First-principles data

Crystal  Case  Method  Result
gaseous HfF2(NH2)⁻  singlet, anion of: amidodifluorohafnium  ωB97X-D3(BJ)  Hirshfeld charge on the Hf atom 0.04 e; Hirshfeld charge on each F atom -0.35 e; Hirshfeld charge on the amido ligand -0.34 e
gaseous Hf(SiCl3)Cl3⁻  doublet, anion of: trichloro(trichlorosilyl)hafnium  ωB97X-D3(BJ)  Hirshfeld charge on the Hf atom 0.36 e; Hirshfeld charge on the trichlorosilyl ligand -0.52 e; least positive Hirshfeld charge on one lone Cl on the central Hf -0.30 e; most positive Hirshfeld charge on one lone Cl on the central Hf -0.27 e; Hirshfeld spin population on the Hf atom 0.73; Hirshfeld spin population on the trichlorosilyl ligand 0.16